First-principles data

According to r²SCAN on HSE06 geometries, Ag_Si in 4H-silicon carbide (4H polytype, charge -1, spin 1, on the hexagonal site of Si, about C3v symmetry, nucleus: Si with 4 C at 1.83 to 1.89 Å, 1.83 Å from the atom with the most spin, mean of 3 alike) (remark: the isotropic part lacks core polarization) has an isotropic ²⁹Si hyperfine coupling a of 9.62 MHz and an axial ²⁹Si hyperfine coupling b (A∥ = a + 2b) of 0.22 MHz.

According to r²SCAN on HSE06 geometries, a complex of Au on a lattice site and vanadium at an interstitial site in c-silicon (charge -1, spin 3/2, about C3v symmetry, nucleus: Si with 4 Si at 2.34 to 2.36 Å, 5.97 Å from the atom with the most spin, mean of 3 alike) (remark: sensitive to the k-mesh; the isotropic part lacks core polarization) has an isotropic ²⁹Si hyperfine coupling a of -5.75 MHz and an axial ²⁹Si hyperfine coupling b (A∥ = a + 2b) of -0.45 MHz.

According to PBEsol on HSE06 geometries, the Hf_Si-O_i associate in β-silicon nitride (charge -1, spin 1/2, about C1 symmetry, nucleus: Si with 4 N at 1.70 to 1.74 Å, 2.98 Å from the atom with the most spin) (remark: this charge is never the stable one; the isotropic part lacks core polarization) has an isotropic ²⁹Si hyperfine coupling a of 12.9 MHz and an axial ²⁹Si hyperfine coupling b (A∥ = a + 2b) of -1.01 MHz.

According to PBEsol on HSE06 geometries, Co_Si in zinc blende SiGe [F-43m] (an ordered alloy, charge -2, spin 3/2, about Td symmetry, nucleus: Si with 4 Ge at 2.40 to 2.41 Å, 5.53 Å from the atom with the most spin, mean of 6 alike) (remark: the isotropic part lacks core polarization) has an isotropic ²⁹Si hyperfine coupling a of -0.89 MHz and an axial ²⁹Si hyperfine coupling b (A∥ = a + 2b) of -0.04 MHz.

At the HSE06 level, Bi on Si's site in alpha-quartz SiO2 [P3221] (charge 0, spin 1/2, about C1 symmetry, nucleus: Si with 4 O at 1.59 to 1.63 Å, 1.62 Å from the atom with the most spin) (remark: the isotropic part lacks core polarization) shows an isotropic ²⁹Si hyperfine coupling a of 8.86 MHz and an axial ²⁹Si hyperfine coupling b (A∥ = a + 2b) of -1.24 MHz.